Computed values

* SbAuS$_3$ (No. 15): PET-MAD-S 1.6+D3(BJ) (machine-learned potential) enthalpy of formation -0.14 eV per atom